Computed values

DFT (r2SCAN) gives manganese cobalt silicide (MnCoSi) [P-62m] a mean interband ε2 from 800 to 2500 nm of 22.
r2SCAN+rVV10 predicts that Ba3PoSe2 [P-3m1] has a mean electron effective mass of 0.41 electron masses.
r2SCAN + SOC predicts that CsLuP2O7 [P21/c] has a valence spin splitting of 0.00 meV, a valence spin splitting coefficient α of 0.00 eV Å, a conduction spin splitting of 0.00 meV and a conduction spin splitting coefficient α of 0.00 eV Å.
DFT (r2SCAN) predicts that Zr2MnIr intermetallic [P4/mmm] has a reflectance (450 nm) of 45 %, a reflectance (550 nm) of 54 %, a reflectance (633 nm) of 59 % and a reflectance (650 nm) of 61 %.
DFT (r2SCAN) gives Ca5Zn3 [P4/mmm] a nearest neighbours (Ca–Zn) of 3.15 Å.
DFT (r2SCAN) predicts that MgIrPdSn [F-43m] has a volume of 16.2 Å³ per atom.
r2SCAN shifted to the HSE06 gap gives CuPdF4 [Pc] a refractive index at 589 nm (at 20° from c) of 1.77, a refractive index at 589 nm (along b) of 1.80 and a refractive index at 589 nm (at 23° from a) of 1.85.
DFT (r2SCAN) gives sodium zinc uranium nitride (Na4ZnU3N8) [R-3m] a field gradient Vzz (Zn) of 3.62 ×10²¹ V/m², a field gradient's asymmetry (Zn) of 0.00, a quadrupole coupling size (Zn) of 10.7 MHz, a highest NQR line (Zn) of 3.21 MHz, a field gradient Vzz (U) of 71.5 ×10²¹ V/m² and a field gradient's asymmetry (U) of 0.84.
DFT (r2SCAN) gives Sc3Mn3Ge2Si [P-62m] a states at the Fermi level per eV per atom of its element (Sc 3d) of 0.72, a states at the Fermi level per eV per atom of its element (Mn 3d) of 0.71, a states at the Fermi level per eV per atom of its element (Ge 4s) of 0.007, a states at the Fermi level per eV per atom of its element (Ge 4p) of 0.075 and a states at the Fermi level per eV per atom of its element (Si 3p) of 0.16.
DFT (r2SCAN) predicts that thallium strontium niobium oxide (TlSr2Nb3O10) [P4/mmm] has a formation energy of -2.92 eV per atom.
DFT (r2SCAN) predicts that zirconium manganese germanide (ZrMn2Ge2) [I4/mmm] has a quadrupole coupling size (Mn) of 25.5 MHz, a highest NQR line (Mn) of 7.65 MHz, a field gradient Vzz (Ge) of 4.47 ×10²¹ V/m², a field gradient's asymmetry (Ge) of 0.00, a quadrupole coupling size (Ge) of 21.2 MHz and a highest NQR line (Ge) of 3.53 MHz.
DFT (r2SCAN) gives FePt7Cu4 intermetallic [C2/m] a mean Bader charge (Fe) of 0.98 e, a mean Bader charge (Pt) of -0.36 e and a mean Bader charge (Cu) of 0.38 e.
DFT (r2SCAN) predicts that Mg4NiAu2 intermetallic [R-3m] has a bulk modulus of 78 GPa.
DFT (r2SCAN) gives lanthanum magnesium gold germanide (La2MgAu3Ge4) [P-4m2] an electrons per atom (filled shells, Ge 4s) of 1.5, a band centre from the Fermi level (filled shells, Ge 4s) of -8.74 eV, an electrons per atom (filled shells, Ge 4p) of 3.1 and a band centre from the Fermi level (filled shells, Ge 4p) of -3.29 eV.
DFT (r2SCAN) predicts that Pt2AuB2 [I4/mmm] has a nearest neighbours (Pt–B) of 2.12 Å and a nearest neighbours (Pt–Au) of 2.86 Å.
DFT (r2SCAN) gives ZnTiSb2O6 [Pm] a hole mass (along b) of 1.3 m_e, a hole mass (at 16° from c) of 4.0 m_e and a hole mass (at 16° from the normal to the bc plane) of 8.9 m_e.